compound, symmetry, system, theory, result
CsMg2Cu2As3, Pmmm, -, r2SCAN, density 4.728 g/cm³; mean distance to the nearest neighbour 2.689 Å; lattice constant a 3.927 Å; lattice constant b 4.360 Å; lattice constant c 10.94 Å; mean distance from the Cu site to its 8 nearest neighbours 2.756 Å
C₈H₆N₂O₂S₄, P-1, at a pressure of 6 GPa, rVV10, electron effective mass 0.43 electron masses
IrRuZnGa, F-43m, -, PET-OMat-S (machine-learned potential), bulk modulus 203 GPa
BaSr₂Hg₄, Immm, "biaxial ε_∥ = -4.5%, (001) plane", r2SCAN, volume 31.6 Å³ per atom